First-principles data

formula, method, remark, minimum energy thermochemically required for the reaction at 0 K [eV]
gas-phase dissociative electron attachment e⁻ + MgCl(NEt2) → MgCl⁻ + NEt2, r2SCAN-D4//ωB97X-D3(BJ), not checked against measurements, 1.37
gas-phase DEA pathway of InCl(NH2)2 with InCl(NH2)⁻ as the ionic fragment and NH2 as the neutral fragment, r2SCAN-D4//ωB97X-D3(BJ), not checked against measurements, 0.28
gas-phase dipolar dissociation e⁻ + Co(CO)(NO)(PH3) → Co(CO)(NO)⁻ + PH3⁺ + e⁻, r2SCAN-D4//ωB97X-D3(BJ), not checked against measurements, 9.58
gas-phase dissociative ionization e⁻ + TaMeCl → TaCl + CH3⁺ + 2 e⁻, r2SCAN-D4//ωB97X-D3(BJ), "not checked against measurements; includes a large, rough spin-orbit shift; a ground state's spin is unsure", 13.34